Simulation summary

When TaMoTe4 (Pmn21) is calculated with r²SCAN+rVV10, the computed monolayer band gap is 0.00 eV. We ran hybrid DFT (HSE06) on LiBNH₅ (LiAB) (Pbca) and found that its computed monolayer band gap is 5.02 eV. When SrMg₂I₆ (strontium magnesium iodide) (C2/m) is calculated with r²SCAN+rVV10, the computed monolayer band gap is 4.18 eV and the computed single-layer band gap including spin-orbit interaction is 3.89 eV. When NbS2Br2 (P-1) is calculated with hybrid DFT (HSE06), the computed monolayer band gap is 2.62 eV. When BaTe₂F₁₀ (C2/c) is calculated with hybrid DFT (HSE06), the computed monolayer band gap is 6.99 eV. We ran hybrid DFT (HSE06) on V₃O₆(AsO₄) (P4̄m2) and found that its computed monolayer band gap is 3.33 eV. We ran hybrid DFT (HSE06) on Al₄(P₂S₆)₃ (C2) and found that its computed monolayer band gap is 3.33 eV. We ran hybrid DFT (HSE06) on LiBiOS (Pca21) and found that its computed monolayer band gap is 2.12 eV. When YGaTe3 (Ama2) is calculated with r²SCAN+rVV10, the computed monolayer band gap is 0.84 eV and the computed single-layer band gap including spin-orbit interaction is 0.68 eV. We ran hybrid DFT (HSE06) on NaCl·2H₂O (P2₁/c) and found that its computed monolayer band gap is 5.70 eV. When ZrS3 (P21/m) is calculated with hybrid DFT (HSE06), the computed monolayer band gap is 2.03 eV. We ran hybrid DFT (HSE06) on Mg₂Al₂Te₂S₃ (P3̄m1) and found that its computed monolayer band gap is 3.25 eV.